| Formula | Symmetry | System | Functional | Remark | Result |
|---|---|---|---|---|---|
| pristine NiAl(110) | - | ordered monolayer of the thiol C4H10S (R-SH → RS* + ½ H2, R = butyl), 3.46 molecules/nm², 2 per cell | r2SCAN+rVV10 on rev-vdW-DF2 geometries | not checked against measurements | reaction energy per molecule (from the uncoated surface and the gas, negative if favourable) -1.49 eV; work function of the uncoated surface 4.86 eV |
| hydroxylated monoclinic HfO2(001), with 7.6 bridging OH per nm² | - | reaction O-Zr(NMe2)3* + H2O → O-Zr(NMe2)2(OH)* + HNMe2 (co-reactant's ligand exchange; following O-H* + Zr(NMe2)4 → O-Zr(NMe2)3* + HNMe2; the grafted Zr is bonded to two O and one OH of the surface), 1.06 nm² cell | transition-state theory on rev-vdW-DF2//r2SCAN+rVV10 | r2SCAN+rVV10 missed its lab check on barriers; a higher saddle may lie on the way; a lower path may exist; the barrier may be largely the molecule's release from another site | log10 of the rate of crossing the barrier in s⁻¹ (from the gas at 1 Torr, per free site, 100 °C) 4.8; log10 of the rate of crossing the barrier in s⁻¹ (from the gas at 1 Torr, per free site, 200 °C) 4.2; log10 of the rate of crossing the barrier in s⁻¹ (from the gas at 1 Torr, per free site, 300 °C) 3.8; log10 of the rate of crossing the barrier in s⁻¹ (from the gas at 1 Torr, per free site, 400 °C) 3.6; log10 of the rate constant of crossing the barrier in s⁻¹ (from the adsorbed state, 100 °C) 5.0; log10 of the rate constant of crossing the barrier in s⁻¹ (from the adsorbed state, 200 °C) 6.8 |
| tetragonal BaTiO3 | P4mm, #99 | germanium substitutional on titanium (Ge_Ti) | HSE06 | the perfect host is probably unstable at 0 K | zero phonon line (electron capture at charge +1) 2.84 eV; relaxation energy (electron capture at charge +1) 1.35 eV; mean phonon energy (electron capture at charge +1) 59 meV; lower bound on the Huang Rhys factor (electron capture at charge +1) 23.2; classical barrier to nonradiative capture (electron capture at charge +1) 0.41 eV; emission peak if radiative (electron capture at charge +1) 1.48 eV |
| InAlP2 (P-4m2) with Mg on 6.25% of the Al sites (6.8×10²⁰ cm⁻³) | - | ordered alloy, periodic array of neutral dopants, at the undoped r2SCAN lattice, no spin-orbit coupling | HSE06 on r2SCAN geometries | this method missed its lab check | optical effective mass of the holes 0.634 m_e; unscreened plasma energy 1.22 eV |